Calculations on the band of the C-H stretch of CH2 bonded to C and N (the higher in wavenumber of 2 such; 2 modes per cell) at the reacting site after the step Si-H* + Hf(NEtMe)4 → Si-Hf(NEtMe)3* + HNEtMe on H–Si(100)(2×1) with one Si–H bond per dimer atom (1.2 nm² cell) with r2SCAN+rVV10 (remark: the product may have lower forms) yield an intensity-weighted mean harmonic frequency of 3038 cm-1, an anharmonic vibrational frequency in the Morse approximation of 2901 cm-1 and a harmonic frequency ω of the deuterated analog (D for H) of 2246 cm-1. Calculations on the band of the O-H stretch of hydrogen-bonded OH bonded to Si (the lower in wavenumber of 2 such; one mode per cell) at the reacting site after the step O-H* + SiMe2(NMe2)2 → O-SiMe(NMe2)2* + CH4 on α-cristobalite SiO₂(101) slab bearing 4.9 single silanols (≡Si-OH) per square nanometer of surface (1.6 nm² cell) with DFT-PBEsol (remark: such values missed their lab check in r2SCAN+rVV10; the product may have lower forms) yield a harmonic wavenumber of 2208 cm-1. Calculations on a gain peak (mostly the antisymmetric C-H stretch of CH3 bonded to N; the lower in wavenumber of 2 such) in the infrared difference spectrum (after less before, reacting groups only, field normal to the surface, 20 cm-1 line width) of the step Si-H* + Hf(NMe2)4 → Si-Hf(NMe2)3* + HNMe2 on H-passivated Si₀.₅Ge₀.₅(100)-2×1 surface with one H atom per dimer atom (1.2 nm² cell) with r2SCAN+rVV10 (remark: one random arrangement of the alloy; the product may have lower forms) yield a harmonic wavenumber of 2985 cm-1. Calculations on the band of the antisymmetric deformation of CH3 bonded to C (2 modes per cell) at the reacting site after the step O-H* + ZnEt2 → O-ZnEt* + C2H6 on hydroxylated (1̄11) face of monoclinic-phase HfO₂ with singly coordinated OH at 2.3 nm⁻² and bridging OH at 2.3 nm⁻² (1.3 nm² cell) with rev-vdW-DF2 (remark: such values missed their lab check in r2SCAN+rVV10; the product may have lower forms) yield an intensity-weighted mean harmonic frequency of 1447 cm-1.